First-principles data

zincblende BeS / r2SCAN, Reuss's bound at 300 K / B<sub>R</sub> (300 K, r2SCAN) 93.7 GPa; vs measured: bulk modulus 105 GPa
hafnium lead carbide Hf<sub>2</sub>PbC (space group #194) / r2SCAN, Reuss's bound at 300 K / B<sub>R</sub> (300 K, r2SCAN) 129.0 GPa
Sn<sub>2</sub>Hf<sub>4</sub>CN (space group #164) / r2SCAN, Reuss's bound at 300 K / B<sub>R</sub> (300 K, r2SCAN) 148.3 GPa
scandium titanium nitride ScTi<sub>3</sub>N<sub>4</sub> (space group #65) / r2SCAN, Reuss's bound at 300 K / B<sub>R</sub> (300 K, r2SCAN) 262.1 GPa